Simulation summary

When Rh3SnB (I4/mcm) is calculated with r²SCAN, the formation enthalpy is -0.4 eV atom⁻¹.